| formula | space group | case | theory | wavenumber below which modes carry 50% of the heat in a polycrystal with 100 nm grains [cm-1] | wavenumber below which modes carry 90% of the heat in a polycrystal with 100 nm grains [cm-1] |
|---|---|---|---|---|---|
| PbMgO3 | R3c | at 300 K | r²SCAN | 77 | 255 |